Compound & Space group & Case & Method & Remark & Result \\
\hline
an isolated pair of neutral S and Y atoms & - & lowest electronic state found, relative to the separate atoms & scalar-relativistic PBE0 & not checked against measurements & E_int at R = 1.8 Å -1.271 eV; E_int at R = 2 Å -4.464 eV \\
β-trisilicon tetranitride & P6_3/m, no. 176 & interstitial Li, Δμ_i = 0 for all elements, relative to the elemental phases & HSE06 hybrid DFT & a lower state may be missing; not checked against measurements & formation energy (E_F = E_g/2) 0.01 eV; energetically most favorable charge state, Fermi level halfway between VBM and CBM 1 e; formation energy E_f of the defect with charge +1 for a Fermi level at the top of the valence band -2.87 eV \\
gaseous TaMeCl2⁺ & - & doublet, cation of: dichloro(methyl)tantalum & ωB97X-D3(BJ) & - & Hirshfeld charge q(Ta) 0.86 e; Hirshfeld charge of the methyl ligand 0.07 e; q_Hirshfeld per Cl atom 0.03 e; Hirshfeld spin on Ta 0.96; integrated Hirshfeld spin density on the methyl group 0.02; Hirshfeld ρ_s per Cl atom 0.01 \\
N dangling bond (backed by two Si) near the interface of nitrided SiO2 on Si0.75Ge0.25(110) strained to Si & - & 0.3 Å into the amorphous SiO2 from interface 2, total charge +1, reaction: N-H + H in a bond of the channel → bare N + H2 & HISS + transition-state theory with a kT/h prefactor & one path at one site in one model; a route with other bond changes is lower; not checked against measurements & decadic logarithm of the forward rate constant in 1/s, corrected for zero-point energy, at 125 °C -20.1; decadic logarithm of the forward rate constant in 1/s, corrected for zero-point energy, at 400 °C -6.4 \\
Ru(0001), with a quarter layer of O in hcp hollows (2×2) & - & surface Ru atom (bonded to H and 9 Ru, and to Si of the adsorbate; 1.1 Å below the adsorbate-free surface's top heavy atom; one of 3 alike) beside reacted trisilylamine (split into H4NSi3 (on O and Ru) and 5 × H (on Ru)), coverage 0.99 per nm² & PBEsol ΔSCF on r2SCAN+rVV10 geometries & its lab check passed, but had no case like this; other products may be lower & binding energy of the Ru 3d5/2 photoemission line (zero at the Fermi level, calibrated using one measured line) 279.73 eV; XPS chemical shift of Ru 3d5/2 from the substrate component -0.26 eV \\
aqueous conversion of [Cu(C3H4N2)2]⁺ (linear, singlet, ligand bound by 2 ring N, protonated at ring N ×2) to [Cu(C3H4N2)2(H2O)]⁺ (T-shaped, singlet, ligand bound by 2 ring N, protonated at ring N ×2) & - & balanced by liquid water; ligand, in any protonation state: pyrazole & ωB97M-V/SMD//B3LYP-D4 with no outer waters & not checked against measurements & standard free energy change ΔG° at 25 °C 9.3 kJ mol⁻¹ \\
one N atom replacing one O atom in amorphous In-Ga oxide (In:Ga atomic ratio 1:5) & - & at an O site with original Ga–O bond lengths of 1.83, 1.95 and 1.95 Å & HISS & a learned potential made the glass; not checked against measurements, and a related check on crystals missed; one site in one model & (+1/-1) level's depth below the conduction band minimum 1.24 eV; (+1/-1) level relative to the valence band maximum 2.88 eV \\
one Sb atom filling a single Si vacancy in the top atomic layer of the Si-terminated (011) facet of IrSi & - & b < a < c setting & r2SCAN+rVV10 on rescaled rev-vdW-DF2 geometries & the same calculation in rev-vdW-DF2 missed its lab check on pure metals; reference state: a whole plane shifted sideways, so it may depend on the slab's size & segregation energy relative to the equivalent site 4.5 Å below the surface (negative if this site is favored) -1.69 eV \\